First-principles data

crystal, space group, case, method, remark, result
GeLi2PbS4, No. 82, -1% isotropic strain within the (001) plane, DFT (PBEsol), -, hole effective mass (harmonic mean over directions) 0.975 mₑ; strain energy Es 0.485 meV per atom; mean in-plane normal stress in the tension-positive convention -0.296 GPa
cubic perovskite BaO3Ti, -, -, DFT (PBE), doubtful, hole effective mass (harmonic mean over directions) 1.123 mₑ
Al2PAs, R3m, -, DFT-LDA, -, hole effective mass (harmonic mean over directions) 0.282 mₑ; Voigt–Reuss–Hill shear modulus 45.91 GPa; E_Hill 115.9 GPa; elastic constant C11 151.3 GPa; elastic constant C12 50.85 GPa
SnHgS2, R3m, -, DFT (PBE), -, hole effective mass (harmonic mean over directions) 0.760 mₑ